DFT results

crystal & space group & case & functional & result \\
\hline
La5Ag4Al (101) & P4/mmm & film thickness 11.0 Å & DFT-PBEsol & work function 3.2 eV \\
Pb5S4Te & Immm & - & DFT-PBEsol & calculated band gap 0.0 eV \\